First-principles data

1. TiN(111) with a complete NH monolayer at the would-be N positions, N atom (in NH3, which has no bond to the surface; bonded to 3 H; accepting an H bond from N, donating an H bond to N) of reacted NH2 (turned into NH3 (with H from the slab, with no bond to the surface)), surface coverage 1.08 nm⁻²: r2SCAN ΔSCF on r2SCAN+rVV10 geometries (remark: its lab check passed, but had no case like this; an idealized termination; other products may be lower; a charge-transfer final state, so the main line may lie higher) N 1s core-level binding energy (CLBE, Fermi-level reference, aligned to one measured peak) 399.88 eV, binding energy offset of the nitrogen 1s photoemission peak from the substrate's own peak 2.66 eV, N 1s final-state shift vs. the substrate line 2.93 eV
2. 4H-SiC (P63mc), Be on Si's site next to P on C's site, 4H polytype, charge 0, spin 1/2, on the hexagonal site of Si and the quasi-cubic site of C, about C1 symmetry, nucleus: C with 4 Si at 1.88 to 1.90 Å, 5.97 Å from the atom with the most spin: HSE06 smallest-magnitude principal component of the carbon-13 HFC tensor 6.22 MHz, ¹³C hyperfine principal value A2 (intermediate in magnitude) 6.31 MHz, ¹³C hyperfine principal value Azz (largest in magnitude) 20.0 MHz, core contribution to A_iso(¹³C) -5.00 MHz
3. amorphous InGaZnO4 with 6.9 OH per nm², reaction O-H* + GaMe3 → O-GaMe2* + CH4 (first ligand exchange), 1.16 nm² cell: transition-state theory on rev-vdW-DF2//r2SCAN+rVV10 (remark: r2SCAN+rVV10 missed its lab check on barriers; one patch of a glass that a learned potential made) log10 reaction rate (s⁻¹ per free site, from the gas, 1 Torr, 400 °C) 4.0, log10 of the rate constant (s⁻¹) for reaction from the adsorbed state at 100 °C 6.3, log10 of the rate constant (s⁻¹) for reaction from the adsorbed state at 200 °C 7.6, log10 of the rate constant (s⁻¹) for reaction from the adsorbed state at 300 °C 8.4, log10 of the rate constant (s⁻¹) for reaction from the adsorbed state at 400 °C 9.0
4. reaction Mo(CH2CHCH2)Cp(CO)2* → Mo(CH2CHCH2)(CO)2* + (Cp)* on Mo(321) precovered with 10.8 H per nm², A = 1.67 nm²: rev-vdW-DF2 (remark: this method missed its lab check on clean surfaces' barriers; the barrier may be too high, as the path starts above the reactants' lowest state) ETS relative to the gas-phase reactant -2.62 eV
5. amorphous La2Si2O7 with one added Zn atom, q = +2, cell-to-cell mean: r2SCAN+rVV10 on r2SCAN geometries (remark: not checked against measurements; a learned potential made the glass; a lower path may be missing) migration energy barrier to a distance of 10 Å, referenced to the lowest site 2.56 eV
6. hydrogen atom on Ru/Si-terminated RuSi(110) with the CsCl structure, precovered with F at 15.4 per nm², A = 0.97 nm²: rev-vdW-DF2 (remark: the surface itself rearranges; the layer rearranges into a lower form than its reference; an adsorbed state may be short-lived; the layer has a lower arrangement that the search missed; the search may have missed a lower arrangement of the layer; may include a further rebuilding of the surface; the layer is metastable) net adsorbate charge (Bader partitioning of the electron density) -0.27 e, ΔΦ_ads -0.01 eV, ω_max of the adsorbate (harmonic) 1841 cm-1
7. OH-terminated amorphous HfO2 (6.7 OH nm⁻²), N atom (in C6H19AlN3; bonded to 2 C and Al) of reacted Al(NMe2)3 (turned into C6H19AlN3 (with H from the slab, on Hf and O)), surface coverage 0.84 nm⁻²: r2SCAN ΔSCF on r2SCAN+rVV10 geometries (remark: not checked against measurements; one small patch, and a learned potential made the glass; other products may be lower) binding-energy shift of the N 1s photoelectron peak relative to N attached to 2 C and one Al in gaseous tris(dimethylamino)alane -0.23 eV, initial-state part of the N 1s shift (relative to N bonded to 2 C and Al in gaseous Al(NMe2)3) 0.37 eV, final-state (screening) part of the N 1s shift (relative to N bonded to 2 C and Al in gaseous Al(NMe2)3) -0.60 eV
8. Ga2O3 in the amorphous phase, O atom (bonded to 3 Ga at 1.79 to 1.93 Å), pristine structure from quench run 7: r2SCAN with semicore states (remark: such values missed their lab check; a learned potential made the glass; the sign means little, as η is near 1) NQCC C_Q for ¹⁷O -4.62 MHz
9. the aqueous equilibrium [Pt(C3H3O4)(H2O)3]⁺ ⇌ [Pt(C3H2O4)(H2O)2] + H2O + H⁺, ligand, in any protonation state: malonate: r2SCAN-D4/SMD//B3LYP-D4 with no outer waters and a literature proton hydration energy (remark: the same calculation in ωB97M-V/SMD missed its lab check; the method's mean absolute error on like measurements is 4.0 log units; a structure keeps a stray imaginary mode) acid ionization constant (pK_a) at 25 °C -5.5
10. amorphous gallium zinc oxide (2:1 Ga:Zn) with one O replaced by Cl, charge +1, as a chloride ion, with Cl bonded to Zn at 2.29 Å, Ga at 2.34 Å: r²SCAN (remark: a learned potential made the glass) highest harmonic wavenumber of the defect with the host atoms frozen 308 cm-1, Bader charge q_Bader of that Cl -0.65 e
11. rock-salt MgO, H interstitial defect paired with Sc on the Mg site, lowest formation energy configuration for each q: HSE06 (remark: the pair may not be bound; not checked against measurements) Ω_rel for q = +2 with EF at the valence-band maximum 10.9 Å^3, relaxation volume at charge +2, Fermi level at the bottom of the conduction band 31.6 Å^3, formation energy shift per percent of tensile biaxial (001) strain, q = +2, at EF = EV -155 meV/%, lowest slope of formation energy vs. tensile strain among defect orientations, uniaxial stress along [110], charge +2, Fermi level at the valence band maximum -93 meV/%, maximum strain derivative of the defect formation energy over orientations, uniaxial tension along [110], charge state +2, Fermi level at the VBM -55 meV/%
12. wurtzite AlN, Al vacancy paired with Zn on the Al site, lowest formation energy configuration for each q: HSE06 (remark: the spin is unsure; its two charges lie on unlike sites or axes; not checked against measurements) E(0/-1) - E_VBM 1.52 eV, rate of change with pressure of ET − EV for the (0/-1) level -11 meV/GPa, pressure derivative of the (0/-1) level depth below the conduction-band minimum 55 meV/GPa
13. C (Fd-3m), Al on C's site next to a vacancy of C, net spin 1 μB at charge 0 and 2 μB at charge -1: HISS (remark: such barriers missed their lab check, and real ones can be far lower) non-radiative hole-capture barrier by Marcus theory, starting from charge state -1 1.13 eV
14. a-InGaZnO (In:Ga:Zn = 1:4:1), Ga atom (bonded to 6 O; 3.46 Å from the defect) at interstitial H (charge -1; as a hydroxyl; nearest metals Ga at 2.4 Å, Ga at 2.5 Å, Ga at 2.6 Å, Ga at 3.0 Å and In at 3.1 Å): r²SCAN (remark: such values missed their lab check; a learned potential made the glass; metals trap two of the electrons, and in HSE06 such forms are almost never as stable as charge +1) ⁷¹Ga quadrupole coupling constant (C_Q) -24.0 MHz, EFG tensor asymmetry 0.35
15. gas-phase dissociative ionization e⁻ + AlMe2(SMe) → AlMe2 + SMe⁺ (rearranged) + 2 e⁻: ωB97M-V//ωB97X-D3(BJ) (remark: not checked against measurements) thermochemical threshold Eth(0 K) 11.86 eV
16. AlH(CH3) adsorbed on Al/Ni-terminated NiAl(110) precovered with 1.2 iPr-dad per nm², 1.64 nm² cell, iPr-dad: 1,4-diisopropyl-1,4-diazabutadiene: r2SCAN+rVV10//rev-vdW-DF2 (remark: the same calculation in rev-vdW-DF2 missed its lab check on clean surfaces) reaction energy for formation from Al(s) and CH4(g) -0.63 eV